DFT results

crystal & symmetry & case & functional & remark & result \\
\hline
tetragonal strontium titanium trioxide & - & Cu at the Ti position, charge -2, spin 1/2, about C1 symmetry, nucleus: Cu with 6 O at 1.98 to 2.11 Å, part of the defect and with the most spin & DD-PBE0 on HSE06 geometries & transition-metal guests' couplings missed their lab check; some of the distortion may be the host's own; the orbital term is left out, and may be large & b(⁶³Cu) in A∥ = a + 2b 282 MHz \\
the gas-phase reaction SiI2 → SiI + I & - & - & r²SCAN-D4//PBE0-D3(BJ) & - & reaction enthalpy at 298 K 270.0 kJ/mol \\
MgRuSn4 & I4/mcm, No. 140 & r2SCAN-optimized geometry & LAK + Boltzmann transport with a constant relaxation time & the same calculation in r2SCAN missed its lab check on Hall coefficients for a constant mean free path; the mean Hall coefficient's sign depends on the scattering that is assumed; so anisotropic that a polycrystal's value can lie far from the mean & ordinary RH at 295 K (H ∥ a, low-field limit, negative if electron-like) 18.7 ×10⁻¹⁰ m³/C; low-field ordinary Hall coefficient RH at 295 K for B ∥ c 23.5 ×10⁻¹⁰ m³/C; directionally averaged low-field Hall coefficient R0 at T = 295 K 20.3 ×10⁻¹⁰ m³/C \\
adsorbed NH + adsorbed O → adsorbed OH + adsorbed N over Mo(110) & - & - & harmonic transition-state theory on rev-vdW-DF2 & this method missed its lab check on barriers & 200 °C forward rate constant per site at unit coverages, log10(k/s⁻¹) -2.8; 300 °C forward rate constant per site at unit coverages, log10(k/s⁻¹) -0.1; 400 °C forward rate constant per site at unit coverages, log10(k/s⁻¹) 1.9; log10 of the reverse rate constant in s⁻¹ at 300 °C, per site at unit coverages 7.8 \\
wurtzite aluminium nitride & P63mc, No. 186 & Sc–H complex (Sc_Al–H_i), charge +1, Cs symmetry, local vibrational mode: the 3rd highest of 3, a bend or wag of H across its bond to N & HSE06 at r²SCAN's lattice & - & harmonic vibrational wavenumber 991 cm⁻¹ \\
gas-phase reaction Al(MeCp)Cl2 → Al(MeCp)Cl + Cl & - & - & r²SCAN-D4//PBE0-D3(BJ) & not checked against measurements & reaction enthalpy at 298 K 465.7 kJ/mol \\
the reaction SiHF2* → SiHF* + F* on Si-terminated Mo3Si(110) & - & - & r²SCAN+rVV10//rev-vdW-DF2 & not checked against measurements & surface reaction energy ΔE, each adsorbate in its own cell 0.28 eV \\
two-layer H-MoTe2 slab with parallel orientation and AbA-BcB stacking order & - & stacking sequence read from the bottom up, capital letters denote anions & DFT (LDA) & not checked against measurements & vacuum-aligned VBM (upper-side vacuum) -5.086 eV; CBM vs. vacuum (top surface) -4.119 eV \\